Computed values

When Al3Zn2CuY3 (#189) is calculated with DFT-PBEsol, the density of states within about 0.2 eV of the Fermi level is 0.544 states/eV per atom, the shear modulus (Hill average) is 50.22 GPa, the Young's modulus (Hill average) is 125.5 GPa, the elastic constant C11 is 137.0 GPa, the elastic constant C12 is 38.53 GPa and the elastic constant C13 is 71.20 GPa.
We ran DFT (r2SCAN) on Na2H2SSe (#6) and found that its mean electron mass is 0.33 electron masses.
When Mo2V3TiC3 (#156) is calculated with revTPSS, the calculated band gap is 0.0 eV.
We ran DFT-PBEsol on AgAu (#141) and found that its resistivity from phonons at 300 K (in the basal plane) is 2.712 μΩ cm, its resistivity from phonons at 300 K (along c) is 2.176 μΩ cm, its electron-phonon coupling constant λ is 0.149 and its electrons' mean free path at 300 K is 38.06 nm.
When C2Cl4S2 (#14) (at p = 6 GPa) is calculated with HSE06+D3(BJ) (remark: without LO-TO splitting), the top optical phonon is 909 cm⁻¹.
We ran DFT (LDA) on Ga2AlMo3Sb3 (#42) (remark: doubtful: it includes the strain energy of another functional's geometry) and found that its energy of mixing from MoAlSb and MoGaSb in the I4mm structure is 1.597 meV/atom.
We ran r2SCAN+D3(BJ) on VNa2KO4 (#121) (at p = 5 GPa) and found that its volume is 13 Å³ per atom.
When Be3HgS3Se (#160) (uniaxially strained by +1% along [11-20]) is calculated with DFT (r2SCAN) (remark: without LO-TO splitting), the top optical phonon is 645 cm⁻¹.
When Al4Ba2Si3Ge (#115) is calculated with hybrid DFT (HSE06), the calculated band gap is 0.0 eV.
We ran r2SCAN+SOC on Sn2Al3CuZr3 (#189) (remark: doubtful: the average over energy may be far from the value at the Fermi level itself, and can even change the other way) and found that its density of states within about 0.2 eV of the Fermi level is 0.212 states/eV per atom.
We ran GW (G0W0@PBEsol) on BaLi4P2 (#166) (in the Li4BaAs2 lattice) and found that its calculated band gap is 1.5 eV.
When In5N2P2Sb (R3m) is calculated with PET-OMat-S (machine-learned potential), the shear modulus (Hill average) is 23.20 GPa, the Young's modulus (Hill average) is 61.68 GPa, the elastic constant C11 is 91.35 GPa, the elastic constant C12 is 43.64 GPa, the elastic constant C13 is 39.25 GPa and the elastic constant C33 is 117.9 GPa.
We ran optB88-vdW on BeZn3Se3Te (R3m) (remark: doubtful: it includes the strain energy of another functional's geometry) and found that its energy of formation is -0.6 eV per atom.
When Ru4ZrSi3 (#123) (in the ZrRu4Al3 lattice) is calculated with hybrid DFT (HSE06), the density of states within about 0.2 eV of the Fermi level is 0.079 states/eV per atom.
We ran DD-RSH-CAM on RbCsTe (#129) (+3% (001) biaxial strain, out-of-plane dimension fixed) and found that its calculated smallest direct gap is 3.645 eV.
We ran DFT (r2SCAN) on ZnCu6Ni (#123) and found that its density of states within about 0.2 eV of the Fermi level is 0.336 states/eV per atom.